Task: estimate the r2SCAN meta-GGA result for Y2MgAg6 (space group C2/m).
Answer: mean Bader charge (Y) 1.66 e, mean Bader charge (Mg) 1.51 e and mean Bader charge (Ag) -0.80 e

Q: What does r2SCAN meta-GGA give for PdNi3TiZr2As4 (space group #6)?
A: The mean Bader charge (Zr) is 1.66 e, the mean Bader charge (Ti) is 1.42 e, the mean Bader charge (Ni) is -0.19 e, the mean Bader charge (Pd) is -0.43 e and the mean Bader charge (As) is -0.93 e.

Task: estimate the r2SCAN meta-GGA result for CrGeAsO (space group #26).
Answer: mean Bader charge (Cr) 1.08 e, mean Bader charge (Ge) 1.15 e, mean Bader charge (As) -0.92 e and mean Bader charge (O) -1.31 e

Task: estimate the r2SCAN meta-GGA result for NiLa2Ge (space group #62).
Answer: mean Bader charge (La) 1.26 e, mean Bader charge (Ni) -0.86 e and mean Bader charge (Ge) -1.65 e

Q: What does r2SCAN+rVV10 give for C6H16Cl2N2Pd (space group #9)?
A: The mean Bader charge (N) is -1.01 e, the mean Bader charge (H) is 0.06 e, the mean Bader charge (Pd) is 0.67 e, the mean Bader charge (C) is 0.26 e and the mean Bader charge (Cl) is -0.60 e.

Q: What does r2SCAN meta-GGA give for Al5Y4Si6 (space group #36)?
A: The mean Bader charge (Y) is 1.58 e, the mean Bader charge (Al) is 1.54 e and the mean Bader charge (Si) is -2.34 e.

Q: What does r2SCAN meta-GGA give for TiZr8Hf2 (space group #12)?
A: The mean Bader charge (Hf) is 0.14 e, the mean Bader charge (Zr) is -0.01 e and the mean Bader charge (Ti) is -0.20 e.

Task: estimate the r2SCAN meta-GGA result for CuGd2Si3 (space group #69).
Answer: mean Bader charge (Gd) 1.51 e, mean Bader charge (Cu) -0.73 e and mean Bader charge (Si) -0.76 e